DFT results

Crystal; Space group; Case; Functional; Strain energy [meV per atom]; Mean in-plane normal stress in the tension-positive convention [GPa]
monoclinic Zn3CdS2SeTe; Cm, monoclinic; +0.5% biaxial strain in the (001) plane; Stillinger-Weber (force field); 0.491; 0.651
tetragonal MgZn2O3; I-4m2, tetragonal; +2.4% biaxial strain in the (001) plane; vdW-DF-C09; 2.507; 1.417
hexagonal Ba4Ta2O9; P6_3/m, hexagonal; -2.4% biaxial strain in the (0001) plane; DFT (r2SCAN); 9.847; -3.775
trigonal ordered CdSe0.5Te0.5; P3m1, trigonal; +3% biaxial strain in the (0001) plane; DFT-PBE; 12.53; 1.948